Computed values

α-cristobalite SiO2(101) with 4.9 single silanols per nm², band of the Hf-N stretch of NH bonded to Hf and N (mixed with the motion of the slab's own bonds; one mode per cell) at the reacting site after the step O-HfCl3* + Me2NNH2 → O-HfCl2(NHNMe2)* + HCl (earlier: HfCl4 binds at O-H and loses Cl as HCl), 1.6 nm² cell by rev-vdW-DF2 (remark: not checked against measurements; the product may have lower forms; less sure, as it couples to atoms that were held) -> out-of-plane IR intensity per cell 0.9 km/mol